{"compound": "cubic potassium hexabromotellurate", "system": "-2% uniaxial strain along [001]", "method": "GW (G0W0 from r2SCAN)", "theoretical smallest direct gap [eV]": 3.757}
{"compound": "Pb₃C", "space_group": "Cmme", "method": "GGA-PBEsol", "volume [Å³ per atom]": 25.1}
{"compound": "Al₅InAs₅Sb", "space_group": "Cm", "method": "TASK", "theoretical band gap [eV]": 2.00}
{"compound": "Mo₃ReO₁₂", "space_group": "Im-3m", "method": "HSE", "density of states within about 0.4 eV of the Fermi level [states/eV per atom]": 0.110}